DFT results

formula; system; method; energy change of the anion on relaxation from the neutral geometry [eV]
gaseous Co(NH2)(iPr-amd); name: amido(N,N'-diisopropylacetamidinato)cobalt; ωB97M-V//ωB97X-D3(BJ); -0.24